{"compound": "monoclinic CuHg(SeO3)2", "space_group": "P2_1/c", "method": "r²SCAN+D3", "ΔEf [eV/atom]": -0.76}